With r²SCAN, we obtain for Hf$_2$N$_3$Sc$_2$ in C2/m a ρ of 8.77 g/cm³, an energy above the convex hull of competing phases of 71 meV per atom, a cohesion energy of 6.82 eV per atom and an electronic DOS g(E$_F$) of 0.28 per eV per atom. Calculations on BiF$_6$La in Amm2 with r²SCAN yield a formation energy from the elements of -3.54 eV per atom. Calculations on the AlFe$_3$Sc$_2$ (11$\bar{2}$2) surface in P6$_3$/mmc with r²SCAN yield a work function of 3.73 eV. With r²SCAN, we obtain for the AsInTeZn (01$\bar{1}$8) surface in R3m a surface energy per unit area of 0.45 J m⁻². Calculations on the BaCaF$_4$ (041) surface in Cmc2$_1$ with r2SCAN+rVV10 yield a surface energy per unit area of 0.54 J m⁻². Calculations on Sr2CuAs2O8 in C2/m with r2SCAN+U yield a calculated smallest valence-to-conduction band separation at the same k-point of 2.40 eV and a calculated band gap including spin-orbit coupling of 2.25 eV. Calculations on La5AuIn2 in Pbam with r²SCAN yield a bulk modulus B of 42 GPa. With r²SCAN, we obtain for Ca$_4$N$_4$Ru in P$\bar{1}$ a ρ of 3.86 g/cm³, an energy above the convex hull of competing phases of 95 meV per atom and a cohesion energy of 4.53 eV per atom. With r2SCAN+rVV10, we obtain for YCuIn in P-62m a spectral bandwidth of optical hyperbolicity of 0.00 eV, a C*$_{ab}$ of 5, a CIE 1976 lightness (L*) of 77, an a* of -1, a CIE 1976 colour parameter b* of 4 and a minimum plasma energy over polarizations of 2.44 eV. Calculations on TiMo4 in R-3m with r²SCAN yield a bulk modulus B of 238 GPa. Calculations on Li$_2$N$_2$Th in P$\bar{3}$m1 with r²SCAN yield a shear modulus of 65 GPa and a modulus of elasticity of 165 GPa. With r2SCANh, we obtain for La$_3$LiO$_9$Ti$_2$ in P2$_1$/c a formation energy from the elements of -3.56 eV per atom. With AMSET without the carriers' screening of phonons (r2SCAN's bands fitted to HSE06's, with spin-orbit coupling), we obtain for BiSbTe$_3$ in P2/m a Seebeck coefficient calculated with AMSET at 600 K and an electron concentration of 10¹⁹ cm⁻³ of -118 μV K⁻¹, an electron POP scattering rate at 600 K (undoped crystal) of 54.9 per ps, a relative contribution of polar optical phonons to electron scattering in the pure crystal at 600 K of 87 % and a σ (AMSET, n$_e$ = 10¹⁹ cm⁻³, T = 600 K) of 367 S/cm. With r2SCAN+U, we obtain for MoO$_4$Sc in Pbcn a formation energy from the elements of -2.79 eV per atom. Calculations on NaS$_8$Sn$_4$ in F$\bar{4}$3m with r2SCAN+rVV10 yield a bulk modulus B of 48 GPa. Calculations on Cd2PI in I-42d with phonons at Γ and the response to a field (r2SCAN) yield an ε$_{static}$ as supplied to AMSET of 12.0 and an effective polar-mode energy E$_{po}$ of 13 meV.